1. YRh2Al10 (Cmcm): r²SCAN incompressibility 121 GPa
2. LaScSi<sub>3</sub> (Cmcm, #63): r²SCAN incompressibility 94 GPa
3. MgRh<sub>2</sub>Ga<sub>2</sub> (P4/mbm, #127): r²SCAN incompressibility 155 GPa
4. Sr<sub>2</sub>Cu<sub>4</sub>GaSi<sub>3</sub> (P-4m2, #115): r²SCAN incompressibility 85 GPa
5. Co<sub>8</sub>IrS<sub>8</sub> (Fm-3m, #225): r²SCAN incompressibility 125 GPa
6. Ba<sub>3</sub>Hg<sub>10</sub>In (Immm, #71): r²SCAN incompressibility 36 GPa
7. Ba<sub>2</sub>Pd<sub>3</sub>P (Pmm2, #25): r²SCAN incompressibility 63 GPa
8. C38H24Co2N6O10 (P-1): r2SCAN+rVV10 incompressibility 29 GPa
9. V<sub>3</sub>WAl<sub>2</sub>C<sub>2</sub> (P3m1, #156): r²SCAN incompressibility 196 GPa
10. CoIn (P6/mmm, #191): r²SCAN incompressibility 101 GPa
11. CuBSe2 (C2/m): r²SCAN incompressibility 40 GPa
12. shandite (Ni<sub>3</sub>Pb<sub>2</sub>S<sub>2</sub>): r²SCAN incompressibility 69 GPa
13. C<sub>9</sub>H<sub>18</sub>ClN (P2<sub>1</sub>, #4): r2SCAN+rVV10 incompressibility 13 GPa
14. PtZn<sub>4</sub> (I4/m, #87): r²SCAN incompressibility 135 GPa
15. EuSi<sub>2</sub>O<sub>2</sub>N<sub>2</sub> (P1, #1): r²SCAN incompressibility 117 GPa
16. CaLaInSn (Pmmm, #47): r²SCAN incompressibility 47 GPa